Calculated properties

formula, symmetry, system, lab value, theory, remark, result
BaAgS2, "Cmcm, orthorhombic", -, -, HSE, -, N(E) within ~0.4 eV of E_F 0.271 states/eV per atom
B2 CoFe, -, -, "ordered moment 2.8 μB (for Fe, ordered alloy, approximate, neutron diffraction and magnetization)", r²SCAN, -, N(E) within ~0.4 eV of E_F 0.458 states/eV per atom; electron spin polarization in an energy window around E_F -44.37 %; largest atomic spin magnetic moment 2.990 μ_B
CrFeIr2, "Pmm2, orthorhombic", 1:1 superlattice, -, TM, -, N(E) within ~0.4 eV of E_F 0.936 states/eV per atom
IrIn2Sn2, "Aea2, orthorhombic", 1:1 superlattice, -, r²SCAN, doubtful, N(E) within ~0.4 eV of E_F 0.371 states/eV per atom